Computed values

At the GGA-PBEsol level, hexagonal Th3TlC2 (P6_3/mmc) shows a volumetric mass density of 11.29 g/cm^3, an energy above the lowest-energy combination of other phases of -5 meV/atom and a N(EF) of 0.78 per eV per atom.

According to r²SCAN, hexagonal Al3BC (P6_3/mmc) has a volumetric mass density of 2.85 g/cm^3, an energy above the lowest-energy combination of other phases of 8 meV/atom and a cohesive energy of 5.11 eV/atom.

At the r²SCAN level, monoclinic NiVO4 (C2/m) (remark: the magnetic order is undecided) shows a magnetic moment per atom of 0.17 μB per atom.

At the r2SCAN+rVV10 level, orthorhombic Ba2Sb2O7 (Imma) shows a shear elastic modulus of 77 GPa and a modulus of elasticity of 196 GPa.

At the r2SCAN+DMFT at 600 K with a fixed double counting level, tetragonal Fe5Sn7 (I4mm) shows a magnetic-ion PDOS normalized to the total DOS at the poorer DMFT gap edge (0 when the gap is absent or determined by a wide band) of 0.00 %.

At the r2SCAN+rVV10 level, triclinic NaCaP3O9 (P-1) shows a magnetic moment per atom of 0.00 μB per atom.

At the r2SCAN+U level, tetragonal Ti2VO6 (P4_2/mnm) shows a mean atomic volume of 10.2 A^3/atom.

According to r²SCAN, tetragonal Fe4Ni(312) (I4/m) has an electron work function of 4.15 eV.

At the r²SCAN level, the (001) surface of Ta5GeB2 (I4/mcm) shows an electron work function of 4.57 eV.

At the r2SCAN+U level, triclinic Gd3CuO6 (P-1) shows a shear elastic modulus of 59 GPa and a modulus of elasticity of 155 GPa.

At the HSE level, pyrochlore lutetium stannate shows a calculated band-gap energy of 4.42 eV.

According to HSE, cubic LaNiSb (F-43m) has a calculated smallest direct gap of 1.45 eV.

At the r²SCAN level, pyrochlore La2Ir2O7 shows a volumetric mass density of 8.91 g/cm^3, an energy above the lowest-energy combination of other phases of 19 meV/atom, a cohesive energy of 6.01 eV/atom and a N(EF) of 0.40 per eV per atom.

At the r²SCAN level, hexagonal antiperovskite Ba3SbN(10-11) (remark: may be polar) shows a surface energy γ of 0.52 J m⁻².

According to r²SCAN, cubic Zr3Os4Ga8 (Fm-3m) has a mean atomic volume of 15.9 A^3/atom.

According to r2SCAN+U, monoclinic La2Ni2O5 (C2/c) has a volumetric mass density of 6.89 g/cm^3 and an energy above the lowest-energy combination of other phases of 92 meV/atom.